Simulation summary

Formula; Symmetry; Functional; Net spin moment (with spin-orbit coupling) [μB per formula unit]
Cr3IrN; Pm-3m, cubic; r²SCAN; 1.55